Calculated properties

We ran DFT-LDA on a (100) slab of Pb4AuRh (I422, No. 97) (7.1-Å-thick slab) and found that its surface formation energy is 0.7 J/m^2.

When Al2Co (P-3m1, No. 164) is calculated with PET-OMat-S (machine-learned potential), the V/N is 14 A^3/atom.

When InAu2BiSb2 (R3m) is calculated with DFT (PBE), the DOS near EF (about ±0.4 eV) is 0.424 states/eV per atom.

We ran MS2 on scheelite-type VYO4 (remark: doubtful: it includes the strain energy of another functional's geometry) and found that its E_f is -3.0 eV per atom.

When a 2D slab of BN is calculated with HSE06@PBE, the ionisation energy is 6.6 eV.

We ran DFT (PBE) on a neutral Al vacancy in AlN (F-43m) (54-atom cell) (remark: doubtful) and found that its largest atomic spin magnetic moment is 0.446 μ_B.

We ran DFT (PBEsol) on a neutral Sb vacancy (VSb) (site 1 of 2) in a sheet of GeSb2Te4 (28-atom supercell, referenced to the pure elements) and found that its E_f is 0.9 eV.

When 3R-MoS2 is calculated with PET-OMAD-S+D3(BJ) (machine-learned potential), the E_f is -1.1 eV per atom. When MoS2 (P63/mmc) is measured, the formation enthalpy is -0.939 eV/atom.

We ran DFT (PBE) on a neutral Al vacancy (VAl) (next to 11 Al and 1 Ni) in Al7Ni (P-1, No. 2) (supercell of 32 atoms, under nickel-rich conditions) (remark: doubtful: it includes the strain energy of another functional's geometry) and found that its E_f is 0.4 eV.

When a (110) slab of AlHf3N (Cmcm, No. 63) (12.6-Å-thick slab) is calculated with DFT (PBEsol), the average nearest-neighbor distance ⟨dNN⟩ is 2.300 Å, the film thickness measured between the outermost atomic centers is 11.36 Å and the shortest interatomic contact is 2.043 Å.

When BeZrB (P-6m2) is calculated with DFT-LDA, the DOS near EF (about ±0.2 eV) is 0.391 states/eV per atom and the Fermi velocity averaged over the Fermi surface is 5.629 10⁵ m/s.

When a (100) slab of Bi2TiZr2Mg (Immm, No. 71) (8.3-Å-thick slab) is calculated with DFT (PBEsol), the DOS near EF (about ±0.2 eV) is 0.931 states/eV per atom.

When ordered PdSn0.5Ge0.5 (Pmn21, No. 31) is calculated with DFT (PBE), the theoretical band gap is 0.0 eV.

When a (10-10) slab of Zr2CN (R-3m, No. 166) (5.7-Å-thick slab) is calculated with DFT (PBE), the DOS near EF (about ±0.2 eV) is 0.595 states/eV per atom.

We ran HSE06@PBE on PbSb2O6 (P-31m) and found that its theoretical minimum direct energy gap is 3.534 eV.

We ran PBE+D3(BJ) on MoSeTe (P63mc, No. 186) and found that its cell parameter a is 3.380 Å, its unit-cell parameter c is 13.14 Å, its mass density is 7.725 g/cc, its average nearest-neighbor distance ⟨dNN⟩ is 2.593 Å and its mean interlayer spacing ⟨d⟩ is 6.571 Å.